DFT results

TASK run on Si dangling bond (backed by three Si) with B in place of the Si near the interface of nitrided SiO2 on Si(001), 1.4 Å into the Si from interface 1 (remark: one site in one model; shallow levels aren't counted) finished: charge state of lowest formation energy with EF at the silicon valence band edge = 0.00 e, stable charge q with the Fermi energy at the bottom of the Si conduction band = -1 e
hybrid DFT (HSE06) run on (Si2O)≡Si• + S near the interface of HfO2/SiO2 on Si(001), 0.5 Å into the Si from interface 4, the lower (001) face of Si against SiO2 (remark: one site in one model; shallow levels aren't counted; a lower structure may be missing; the passivant also bonds to other atoms; its rebonding leaves an atom further out short of a bond; its depth differs with its charge) finished: charge state of lowest formation energy with EF at the silicon valence band edge = 1 e, stable charge q with the Fermi energy at the bottom of the Si conduction band = -1 e